Calculated properties

r²SCAN+rVV10+SOC gives YInGe₂O₇ (space group C2, monoclinic) (biaxial ε_∥ = +1%, (001) plane) an energy relative to the unstrained cell of 1.510 meV/atom and a mean in-plane stress, positive in tension of 1.811 GPa.

DFT-r2SCAN predicts that MgCdGe₂As₄ (space group I4̄, tetragonal) (+2% [100] uniaxial strain) has an energy relative to the unstrained cell of 1.840 meV/atom and a uniaxial stress, positive in tension of 1.206 GPa.

DFT (LDA) gives tetragonal SrC2 (space group I4/mmm) (+1% biaxial strain in the (100) plane) an energy relative to the unstrained cell of 1.399 meV/atom and a mean in-plane stress, positive in tension of 1.508 GPa.

DFT-r2SCAN gives hexagonal indium(III) nitride (biaxial ε_∥ = -3%, (101̄0) plane) an energy relative to the unstrained cell of 20.54 meV/atom and a mean in-plane stress, positive in tension of -6.865 GPa.

DFT-PBEsol gives Ga₂AlN₃ (space group I4̄m2, tetragonal) (+1.6% [110] uniaxial strain) an energy relative to the unstrained cell of 1.527 meV/atom and a uniaxial stress, positive in tension of 2.888 GPa.

DFT-PBEsol predicts that CaTi2O4-type magnesium aluminum oxide (+1% [001] uniaxial strain) has an energy relative to the unstrained cell of 0.920 meV/atom and a uniaxial stress, positive in tension of 3.406 GPa.

vdW-DF3-opt2 predicts that IGZO (space group R3m, rhombohedral) (biaxial ε_∥ = -1%, (0001) plane) has an energy relative to the unstrained cell of 2.440 meV/atom and a mean in-plane stress, positive in tension of -2.826 GPa.

r²SCAN+SOC predicts that molybdic oxide (space group P6₃, hexagonal) (biaxial ε_∥ = +2.4%, (101̄0) plane) has an energy relative to the unstrained cell of 7.785 meV/atom and a mean in-plane stress, positive in tension of 4.058 GPa.

vdW-DF gives K2Li2TiSe4 (space group C222) (+0.75% shear strain between [100] and [001]) an energy relative to the unstrained cell of 0.060 meV/atom and a shear stress of 0.087 GPa.

PET-MAD-S 1.6 (machine-learned potential) gives orthorhombic zirconium molybdate (-2% [001] uniaxial strain) an energy relative to the unstrained cell of 2.081 meV/atom and a uniaxial stress, positive in tension of -1.772 GPa.

vdW-DF2 gives CaMg₂CdO₄ (space group Cmmm, orthorhombic) (biaxial ε_∥ = +3%, (001) plane) an energy relative to the unstrained cell of 17.30 meV/atom and a mean in-plane stress, positive in tension of 6.936 GPa.

r²SCAN+rVV10 gives β-As2Te3 (space group R-3m) (-0.8% biaxial strain in the (0001) plane) an energy relative to the unstrained cell of 1.117 meV/atom and a mean in-plane stress, positive in tension of -0.777 GPa.

r²SCAN+SOC predicts that LaAuSe₂ (space group Pnnm, orthorhombic) (biaxial ε_∥ = -3%, (010) plane) has an energy relative to the unstrained cell of 5.392 meV/atom and a mean in-plane stress, positive in tension of -1.026 GPa.

DFT (LDA) gives aluminum antimonide (space group P4₂/mnm, tetragonal) (-1% [110] uniaxial strain) an energy relative to the unstrained cell of 0.446 meV/atom and a uniaxial stress, positive in tension of -0.469 GPa.

DFT-r2SCAN gives Ga2Al2N3P (space group Cmm2) (+1.5% biaxial strain in the (001) plane, other dimensions held) an energy relative to the unstrained cell of 6.233 meV/atom and a mean in-plane stress, positive in tension of 5.095 GPa.

rVV10 gives Hf4TiS6Se4 (space group P3m1) (+1% uniaxial strain along [1-100]) an energy relative to the unstrained cell of 0.794 meV/atom and a uniaxial stress, positive in tension of 1.183 GPa.

DFT-r2SCAN gives YScAu₂Ge₂ (space group P3m1, trigonal) (biaxial ε_∥ = +0.8%, (0001) plane) an energy relative to the unstrained cell of 1.893 meV/atom and a mean in-plane stress, positive in tension of 1.916 GPa.

DFT-PBEsol predicts that stannite CuZn2InS4 (space group I-42m) (+2.4% uniaxial strain along [110]) has an energy relative to the unstrained cell of 2.910 meV/atom and a uniaxial stress, positive in tension of 1.952 GPa.

SevenNet-0 (machine-learned potential) gives RbPtO6Cl (space group P312) (-0.5% uniaxial strain along [0001]) an energy relative to the unstrained cell of 0.070 meV/atom and a uniaxial stress, positive in tension of -0.286 GPa.

r²SCAN+D3(BJ) gives TiZr₃SSe₇ (space group P3m1, trigonal) (+1% (0001) biaxial strain, out-of-plane dimension fixed) an energy relative to the unstrained cell of 2.180 meV/atom and a mean in-plane stress, positive in tension of 1.417 GPa.

DFT-PBEsol gives half-Heusler NbRuSb (-3.6% (001) biaxial strain, out-of-plane dimension fixed) an energy relative to the unstrained cell of 72.94 meV/atom and a mean in-plane stress, positive in tension of -18.09 GPa.

optB88-vdW gives Ruddlesden-Popper Ba2SnO4 (space group I4/mmm) (-1.6% biaxial strain in the (001) plane) an energy relative to the unstrained cell of 5.073 meV/atom and a mean in-plane stress, positive in tension of -3.111 GPa.

PET-OMat-S (machine-learned potential) predicts that In₄GeS₃ (space group I4/mmm, tetragonal) (-1% [100] uniaxial strain) has an energy relative to the unstrained cell of 0.634 meV/atom and a uniaxial stress, positive in tension of -0.908 GPa.

PET-OMat-S (machine-learned potential) gives Ca₂AuBi (space group Fm3̄m, cubic) (biaxial ε_∥ = -1.5%, (001) plane) an energy relative to the unstrained cell of 3.644 meV/atom and a mean in-plane stress, positive in tension of -1.407 GPa.